First-principles data

LDA run on GeSSe (P21/c), sheet, 2 layers finished: valence band maximum below the vacuum level = 6.18 eV
r2SCAN run on monoclinic Sr6AsP2At3 (C2/m) (remark: doubtful) finished: CBM effective mass = 0.45 mₑ
rev-vdW-DF2 run on tetragonal TiNbWAl (1 1 0) surface (P4mm), 6.9 Å thin film finished: electronic density of states near the Fermi level (within about 0.2 eV) = 1.027 states/eV per atom
r2SCAN run on tetragonal La2Au4Ga3Sb (P-4m2), neutral interstitial Ga, supercell size: 30 atoms finished: electronic density of states near the Fermi level (within about 0.4 eV) = 0.427 states/eV per atom
HSE03 run on Hf2Co2Au (P4/mbm), (100) surface, 10.4 Å film finished: calculated energy band gap = 0.00 eV
rev-vdW-DF2 run on Cs3K2AuAs2, (11-20) film, about 9 Å thick (on the ordered crystal's own axes) finished: E_vac − E_CBM = 2.56 eV
optB88-vdW run on L12 Pt3Sn (Pm-3m), W substituting for Sn, 1 in 8 finished: electronic density of states near the Fermi level (within about 0.4 eV) = 0.480 states/eV per atom
r2SCAN run on cubic Rb2TcCl6 (Fm-3m), neutral Cl vacancy defect, supercell size: 36 atoms finished: electronic density of states near the Fermi level (within about 0.4 eV) = 0.891 states/eV per atom
r2SCAN run on orthorhombic Ba2SrTi2O7 (Cmmm) finished: Sr3Ti2O7–Ba3Ti2O7 mixing energy (I4/mmm endmembers as reference) = 8.592 meV per atom
PBEsol run on monoclinic Nb3W3Mo (Cm), neutral antisite Mo on the Nb sublattice (site 2 of 3), supercell size: 28 atoms finished: electronic density of states near the Fermi level (within about 0.4 eV) = 0.570 states/eV per atom
BLYP run on alpha-SnS (Pnma), Ir incorporated on the Sn sublattice, sublattice concentration 1/16 (remark: doubtful: it includes the strain energy of another functional's geometry) finished: energy of substitution = 2.37 eV
r2SCAN run on tetragonal V3Mo4 (1 0 0) surface (I4/mmm), 4.6 Å thin film finished: surface energy = 3.37 J m⁻²
HSE06 run on KCrO2 (C2/m), Sn substituting for Cr, 1 in 8 finished: calculated largest eigenvalue gap in the neighborhood of the Fermi level = 3.065 eV, calculated electronic gap between occupied and empty levels = 1.011 eV, maximum spin magnetic moment on a single atom = 2.888 μ_B
LDA run on Sb6SeTe8, neutral Sb vacancy (next to 1 Se and 5 Te) in a sheet, 30-atom cell, from the pure elements (remark: doubtful: it includes the strain energy of another functional's geometry) finished: formation energy E_f = 1.73 eV
r2SCAN run on cubic Ca2RuH6 (1 1 1) surface (Fm-3m), 12.3 Å thin film finished: surface energy = 0.60 J m⁻²
vdW-DF3-opt2 run on Y2ScAlO6 (P21/c), (010) surface, 11.1 Å film finished: calculated direct gap E_g,dir = 3.363 eV